Computed values

compound  symmetry  theory  result
monoclinic C15H10F5NO  Cc, no. 9  r2SCAN+rVV10 shifted to the HSE06 gap  photon energy at which the direct absorption coefficient reaches 1 μm⁻¹ 4.65 eV; calculated offset of the absorption onset above the band gap 0.02 eV; photon energy at which the direct absorption coefficient reaches 10 μm⁻¹ 4.71 eV; direct absorption coefficient at 589 nm 0.00 per μm; η_max of an ideal 0.5 μm thick solar cell (direct transitions only) 0.0 %
orthorhombic Sc4IrGa3  Pmm2, no. 25  DFT-r2SCAN  ε2 at 3 eV excluding the intraband (Drude) term 13; ε2 at 5 eV excluding the intraband (Drude) term 9.2